Calculated properties

When ZrIrIn5 (P4/mmm, no. 123) is calculated with DFT (r2SCAN), the unscreened Drude ħω_p is 5.04 eV, the minimum unscreened ħω_p over polarizations is 3.79 eV, the energy of the lowest-lying plasmon is 12.81 eV, the solar energy absorption of an opaque layer is 43 %, the visible transmittance T_vis at a film thickness of 10 nm is 23 % and the spectral width of the hyperbolic regime is 0.00 eV.